## SrTiO3 (amorphous), reaction Ti-O + H2 → Ti-H + H-O of one molecule with one Ti-O bond, lowest located in a site search for this bond type
r2SCAN+rVV10 results
remark: this method missed its lab check on reaction energies; a learned potential made the glass; the search is unsure in glasses with a metal; reducing the cations instead may be far more favourable; the attacked bond doesn't fully break
reaction energy (from the free gas and the empty glass, negative if favourable): 0.09 eV

## substrate-free ZrO2 film with a thickness of 6 cation layers, cut parallel to the (111) plane of the polar Pca21 crystal, spontaneous polarization along c, positive termination takes up 1 OH⁻ and negative termination 1 H⁺, both per 46 Å²
one-shot HSE06 on r2SCAN+rVV10 orbitals and geometries results
remark: not checked against measurements; sensitive to the arrangement of H; the k-mesh can miss a band edge
ionisation energy (polarization's positive face): 7.30 eV
ionisation energy (polarization's negative face): 6.86 eV
electron affinity (polarization's positive face): 1.99 eV
electron affinity (polarization's negative face): 1.55 eV
theoretical band gap (counting any surface states): 5.31 eV

## sapphire (aluminum oxide), O self-interstitial complexed with Ge substituting for Al, ground-state configuration in each charge state
r2SCAN results
remark: not checked against measurements
relaxation volume (charge -1, Fermi level at the valence band top): 10.7 Å³
relaxation volume (charge -1, Fermi level at the conduction band bottom): 2.8 Å³
slope of the formation energy with tensile biaxial strain in the (001) plane (charge -1, Fermi level at the valence band top): -411 meV/%
slope of the formation energy with tensile strain under uniaxial stress along [100] (charge -1, Fermi level at the valence band top, minimum over orientations): -156 meV/%
slope of the formation energy with tensile strain under uniaxial stress along [100] (charge -1, Fermi level at the valence band top, maximum over orientations): -127 meV/%

## tantalum diboride in P6/mmm, hexagonal, migration of the Si interstitial
r2SCAN results
remark: not checked against measurements; the ideal crystal is unstable in this method; a lower path may be missing
migration barrier (within the (001) plane): 3.71 eV
upper bound on the migration barrier (in all three dimensions): 3.90 eV
solution energy at the highest saddle (against bulk Si): 11.67 eV
migration barrier as a true interstitial, never resting on a host atom's site: 0.50 eV

## amorphous In-Ga-Zn oxide (In:Ga:Zn = 3:1:1), O atom (bonded to 3 In and 1 Zn; 3.13 Å from the defect) at an O vacancy with one H 2.9 Å away (charge -1; as H on metal; the missing O was bonded to 2 In, 1 Ga and 1 Zn; the metals nearest to the vacant site are In at 1.4 Å, Ga at 1.7 Å, In at 2.5 Å, Zn at 2.5 Å and In at 3.6 Å)
r2SCAN results
remark: not checked against measurements; a learned potential made the glass; metals trap two of the electrons, and in HSE06 such forms are almost never as stable as charge +1; without the cell's charged background, about 0.2 eV higher per unit of positive charge; with the core hole its sign may differ
initial-state O 1s binding-energy shift (relative to its element's mean in the defect-free film): 0.03 eV
initial-state O 1s binding-energy shift (relative to the same atom without the defect): 0.01 eV

## Ta4N5 in I4/m, tetragonal, Zn at an interstitial site
r2SCAN results
remark: not checked against measurements
solution energy (against bulk Zn): 2.26 eV

## hexagonal lanthana, H at an interstitial site complexed with Zr substituting for La, charge +2, C1 symmetry, local vibrational mode: the highest of 3 found about its light atoms, mainly a stretch of O-H
HSE06 at r2SCAN's lattice results
remark: the structure may be metastable in r2SCAN; further local modes may be missing; rough, as the stretch pulls hard on its neighbours
harmonic wavenumber: 3247 cm-1

## Nb2O5 (amorphous), reaction Nb-O + H2 → Nb-H + H-O of one molecule with one Nb-O bond, attack on the Nb of an NbO6 unit at one 3.99 Å bond chosen for a low saddle point, leaving O shared by 2 Nb at 55° and 167° to that bond
PBE0-D3(BJ) on r2SCAN+rVV10 geometries results
remark: a learned potential made the glass
theoretical gap of the cell at Γ (before the molecule comes): 4.87 eV
theoretical gap of the cell at Γ (with the molecule beside it, before it reacts): 4.86 eV

## α-cristobalite SiO2(101) with 4.9 single silanols per nm², band of the Hf-O stretch of OH bonded to Hf (mixed with the bend of OH bonded to Hf; the lower in wavenumber of 2 such; 2 modes per cell) at the reacting site before the step Hf-O-H* + HfCl4 → Hf-O-HfCl3* + HCl (earlier: HfCl4 binds at O-H and loses Cl as HCl, then H2O replaces the grafted group's Cl with OH, releasing HCl (three times)), 1.6 nm² cell
r2SCAN+rVV10 results
remark: not checked against measurements
infrared intensity (per cell, field normal to the surface): 13 km/mol

## amorphous In-Ga-Zn-O (In:Ga:Zn = 3:1:2), Zn atom (bonded to 4 O; 2.99 Å from the defect) at interstitial H (charge -1; as a hydroxyl; nearest metals Zn at 2.6 Å, In at 2.8 Å, Ga at 2.8 Å, In at 2.8 Å and Zn at 2.9 Å)
HSE06 on r2SCAN geometries results
remark: such values missed their lab check; a learned potential made the glass; it may ionize in a larger cell; metals trap two of the electrons, and in HSE06 such forms are almost never as stable as charge +1
quadrupole coupling C_Q of ⁶⁷Zn: 34.5 MHz

## the reaction Mo(Cp)* → Mo(cyclo[CCHCHCHCH])* + H* on Si-terminated Mo5Si3(110)
RPBE//rev-vdW-DF2 results
remark: this method puts whole depositions too far uphill
reaction energy (each species adsorbed separately): 0.93 eV

## amorphous ternary oxide containing indium and zinc in a mole ratio of 1 to 2, O atom (bonded to 2 In and 2 Zn; 3.10 Å from the defect) at an O vacancy (charge +2; the missing O was bonded to 2 In and 2 Zn; nearest metals Zn at 2.1 Å, Zn at 2.3 Å, In at 2.4 Å, In at 2.4 Å and Zn at 2.8 Å)
HSE06 on r2SCAN geometries results
remark: such values missed their lab check; a learned potential made the glass; includes a lasting rearrangement of the glass
quadrupole coupling C_Q of ¹⁷O: -3.64 MHz